Simulation summary

WC predicts that rhombohedral ordered YAl0.5Ga0.5O3 [No. 148] (remark: doubtful: it includes the strain energy of another functional's geometry) has an energy of mixing from YAlO3 and YGaO3 in the R-3c structure of 3.345 meV/atom.